compound  space group  case  expt.  method  remark  E_vac − E_VBM [eV]
TlSe-type TlInS2  I4/mcm  (100) face, thickness t = 3.9 Å  -  PBEsol  -  5.65
MgZnO2  P3m1  (11-20) face, thickness t = 8.2 Å  -  BLYP  -  5.62
SnGeO4  P-42_1m  (001) face, thickness t = 12.2 Å  -  PBEsol  -  5.91
In2SeS  -  two-dimensional crystal  -  RPBE  doubtful  5.97
InGa4P5  R3m  (11-20) face, thickness t = 5.9 Å  -  LAK  -  5.69
Cs2ZrI6  Fm-3m  (111) face, thickness t = 20.0 Å  -  PBEsol  -  5.55
As2SSe2  -  sheet  -  PBEsol  doubtful  5.19
zinc-blende AlN  -  (110) face, thickness t = 9.3 Å  AlN (P63mc): ionisation energy 9.5 eV (air-exposed epitaxial film, unchanged after sputter and anneal, synchrotron ARUPS)  PBE  -  5.67